First-principles data

With PBE+D3(BJ), we obtain for Mg2SnTe3 (magnesium tin telluride) (Immm) a formation energy from the elements of -0.62 eV atom⁻¹.